orthorhombic HoScB4 (space group #55); r2SCAN (remark: 4f levels left out); computed energy band gap: 0.0 eV
hexagonal silicon arsenide (SiAs) (space group #194); r2SCAN+rVV10; net magnetization: 0.0 μB per atom